DFT results

| Crystal | Case | Theory | Remark | Binding energy Eb of the nitrogen 1s level with respect to the vacuum level of the surface without adsorbates (calibrated to one measured line) [eV] | Nitrogen 1s core-electron binding energy shift (ΔCEBE) from the same level in the substrate [eV] | N 1s CLS in the initial-state approximation, relative to the substrate peak [eV] | Final-state term of ΔEB(N 1s) relative to the substrate peak [eV] |
|---|---|---|---|---|---|---|---|
| bare β-Si3N4 (0001) surface | surface N atom (bonded to 3 Si; 0.4 Å below the adsorbate-free surface's top heavy atom) beside reacted CF4 (split into CF2 (on N) and 2 × F (on Si)), surface coverage 0.67 nm⁻² | r²SCAN ΔSCF on r²SCAN+rVV10 geometries | its lab check passed, but had no case like this; the surface is metastable, as it has a lower form; other products may be lower | 403.48 | 0.84 | 0.91 | -0.07 |